GW (G₀W₀@r2SCAN) predicts that a neutral oxygen vacancy (site 2 of 2) in monoclinic AgSbO3 in C2/m (30-atom supercell) has a calculated widest band gap in the vicinity of the Fermi level of 2.117 eV and a calculated E_LUMO − E_HOMO of 2.117 eV. In the lab, undoped AgSbO3 (phase not stated) shows a band gap of 2.58 eV. HISS predicts that an atomically thin sheet of monoclinic LiH2N in C2/c (3-layer) has a CBM depth below vacuum of 0.93 eV. HSE06 hybrid DFT predicts that an atomically thin sheet of monoclinic FeCoTe4 in P2/m (number of layers: 1) (remark: doubtful: it includes the strain energy of another functional's geometry) has a heat of formation of -0.10 eV per atom. r2SCAN meta-GGA gives a substitutional tin impurity at the indium site in rhombohedral Ti2InN in R-3m (1 in every 7 substituted) a density of electronic states g(E) within roughly 0.4 eV on either side of the Fermi level of 0.582 states/eV per atom. HSE06 hybrid DFT gives neutral antisite germanium on the selenium sublattice (site 1 of 3) in triclinic Ge6SSe3Te2 in P1 (36-atom supercell) a calculated widest band gap in the vicinity of the Fermi level of 0.203 eV and a calculated E_LUMO − E_HOMO of 0.000 eV. HSE06 hybrid DFT predicts that tetragonal ordered Pt3Si0.75Ge0.25 in P-42m has a density of electronic states g(E) within roughly 0.4 eV on either side of the Fermi level of 0.241 states/eV per atom. SOGGA predicts that the neutral lutetium self-interstitial in hexagonal Lu2O2Se in P63/mmc (30-atom supercell, elemental reference states) (remark: doubtful: it includes the strain energy of another functional's geometry) has a formation energy E_f of 4.30 eV. DFT-LDA gives the (101) facet of tetragonal NiCuIn4 in P4/mmm (10.7 Å slab) a work function Φ of 4.28 eV. r2SCAN meta-GGA gives a (100) film of ZrVSb (about 8 Å thick (on the ordered crystal's own axes), with As for the outermost Sb) (remark: doubtful: the cells may be in different spin or electronic states, so their differences needn't come from the stated change) a net magnetic moment μ of 0.46 μ_B/atom. HSE03 predicts that the (110) facet of tetragonal Ta4MoCr in P4/mmm (8.9 Å slab) (remark: doubtful: it includes the strain energy of another functional's geometry) has a γ_surf of 2.73 J/m^2. PBEsol+DMFT predicts that a film with its surfaces parallel to the (100) planes of Ti2In5 (thickness: approx. 10 Å) has a largest screened d-shell local moment in the paramagnetic phase of 0.732 μB, a maximum equal-time d-shell moment of 1.818 μB and a QP mass enhancement of 1.437. DD-r2SCANH predicts that a substitutional arsenic impurity at the sulfur site in tetragonal BaAgSF in P4/nmm (1 in every 8 substituted) has a calculated widest band gap in the vicinity of the Fermi level of 1.924 eV, a calculated E_LUMO − E_HOMO of 0.000 eV and a max. atomic spin moment m_s of 0.336 μB. SCAN gives hexagonal Ba2SrCl6 in P-62m a calculated widest band gap in the vicinity of the Fermi level of 4.907 eV and a calculated E_LUMO − E_HOMO of 4.907 eV. HSE06 hybrid DFT gives a substitutional lead impurity at the manganese site in G-phase MnAl12 (1 in every 4 substituted) a substitutional energy of 3.12 eV. HSE06 hybrid DFT gives a film with its surfaces parallel to the (11-20) planes of In4NP3 (thickness of about 10 Å, with substitution of the outermost P by Sb) a CBM depth below vacuum of 4.02 eV. SG4 gives neutral antisite silicon on the indium sublattice in hexagonal Zr4InSiC2 in P-6m2 (32-atom supercell) a density of electronic states g(E) within roughly 0.4 eV on either side of the Fermi level of 0.355 states/eV per atom.